Compound & Space group & System & Method & Remark & Result \\
\hline
TaNb2C3 & P-62c & - & DFT (r2SCAN) & - & volumetric mass density 9.164 g/cm3; ⟨dNN⟩ 2.167 Å; a 5.301 Å; unit-cell parameter c 5.999 Å; mean interatomic distance between tantalum and its 3 nearest neighbouring atoms 2.200 Å; mean interatomic distance between niobium and its 3 nearest neighbouring atoms 2.175 Å \\
CoPb₂ & I4/mcm & - & DFT (r2SCAN) & - & E_form 0.39 eV atom⁻¹ \\
BaSrCaSiCl₂ & Imm2 & - & DFT (PBEsol) & doubtful: it relaxed to a cell whose proportions differ from the given one's by over 8% & mean atomic volume 30.6 Å³ per atom \\
Li₂BeSnSe₄ & I4̄ & - & DFT (r2SCAN) & - & volumetric mass density 4.118 g/cm3; ⟨dNN⟩ 2.361 Å; a 5.857 Å; unit-cell parameter c 10.75 Å; ⟨d⟩ from the Sn site to its 4 NNs 2.548 Å \\
Ti2Ga & Immm & - & DFT (r2SCAN) & - & ρ(300 K) 29.3 μΩ cm \\
Ta₂Nb₄Mo₃W₃ & Cm & - & HSEsol & - & mean atomic volume 16.2 Å³ per atom \\
Sn₂BiSbSe₅ & Cm & - & PET-MAD-S 1.6 (machine-learned potential) & without LO-TO splitting & highest optical phonon frequency at Γ 163 cm⁻¹ \\
BeZn₂Te₃ & Imm2 & - & hybrid DFT (HSE06) & - & E_form -0.57 eV atom⁻¹ \\
Mg2BN2I & C2/c & - & B3LYP & - & elastic Debye temperature θD 418.1 K \\
TiSnO₄ & Cmmm & - & PBE0 & - & theoretical electronic band gap 4.23 eV \\
Pb₄Hg₂SnTe₇ & R3m & - & DFT (PBEsol) & - & E_form -0.25 eV atom⁻¹ \\
Bi4SeTe5 & C2/m & - & r²SCAN+D3(BJ) & - & conduction-band effective mass 0.12 m0 \\
AgAlSe₂ & P4̄m2 & biaxial ε∥ = -1.5%, (001) plane & PBEsol+D3(BJ) & - & ΔE vs. the undeformed cell 1.969 meV/atom; ⟨σ∥⟩ (tension positive) -0.902 GPa \\
WRh₄ & I4/mmm & - & MACE-MPA-0 (machine-learned potential) & - & lowest zone-centre optic mode frequency (negative when imaginary) 92.36 cm⁻¹ \\
TiNi₂Si₂ & I4/mmm & - & optB86b-vdW & - & density of states N(E) averaged over approximately EF ± 0.2 eV 0.781 states/eV per atom \\
InAlGa2Sb4 & I-4 & - & DFT (PBEsol) & - & shear modulus (VRH average) 27.66 GPa; VRH Young's modulus 70.04 GPa; ω_max(Γ) of the simulation cell 297.6 cm⁻¹; enthalpy of mixing ΔH_mix from the I4̄2m end members InAl₃Sb₄ and InGa₃Sb₄ 1.507 meV/atom; Hill-averaged Poisson ratio 0.266; Vickers hardness (empirical model) 4.177 GPa \\
Ti3In & P4/mmm & - & DFT (r2SCAN) & - & in-plane ρλ product 8.269 10⁻¹⁶ Ω m²; c-axis resistivity–mean free path product 23.88 10⁻¹⁶ Ω m² \\
AlVO₄ & F4̄3m & +2% equibiaxial strain in (001), other strain components zero & DFT (r2SCAN) & - & ΔE vs. the undeformed cell 10.95 meV/atom; ⟨σ∥⟩ (tension positive) 4.032 GPa \\
MnTe5 & P2/m & - & PBEsol+SOC & - & magnetic moment 0.00 μB per atom \\
rutile VO₂ & - & +1.5% equibiaxial strain in (110), other strain components zero & rev-vdW-DF2 & - & magnetic moment 0.33 μB per atom \\
AlSe & R3̄m & - & DFT-LDA & - & theoretical smallest direct gap 1.873 eV \\
Be₂SSe & P4̄m2 & external pressure of 2 GPa & hybrid DFT (HSE06) & - & mean atomic volume 15.3 Å³ per atom \\
YCuSe₂ & P2/m & - & DFT (PBEsol) & - & mean atomic volume 22.2 Å³ per atom \\
HfZrAl₄ & F4̄3m & - & hybrid DFT (HSE06) & - & bulk modulus 123 GPa \\
Ba₄MgSe₅ & R3̄m & - & DFT-LDA & - & mean atomic volume 31.2 Å³ per atom \\
BaY₂O₄ & Cmcm & - & hybrid DFT (HSE06) & - & theoretical electronic band gap 4.43 eV \\
Co2Al2Ge & P-3m1 & - & DFT (PBEsol) & - & lowest zone-centre optic mode frequency (negative when imaginary) 156.0 cm⁻¹; ab-plane electron-phonon resistivity at room temperature 9.275 μΩ cm; e-ph resistivity at room temperature (I ∥ c) 15.52 μΩ cm; λep 0.204; 300 K electron mean free path 10.54 nm \\
HgAl₂ & Fm3̄m & - & vdW-DF & - & density of states N(E) averaged over approximately EF ± 0.2 eV 0.300 states/eV per atom; average vF 11.09 10⁵ m/s \\
Zr₄Ta₃TiGe₄ & I4̄2m & - & r²SCAN+SOC & - & density of states N(E) averaged over approximately EF ± 0.4 eV 0.490 states/eV per atom \\
ZnRh2NiC & P4/mmm & - & RPA@r²SCAN & - & E_form -0.10 eV atom⁻¹ \\
HfSnPtSe₆ & P312 & - & hybrid DFT (HSE06) & - & theoretical electronic band gap 1.33 eV \\
CsVS₂ & C2/c & in the unit cell of CsVSe₂ & v2-sregTM & - & density of states N(E) averaged over approximately EF ± 0.2 eV 0.789 states/eV per atom; spin polarisation in the vicinity of the Fermi level -36.99 %; highest spin moment of any atom 1.167 μ_B \\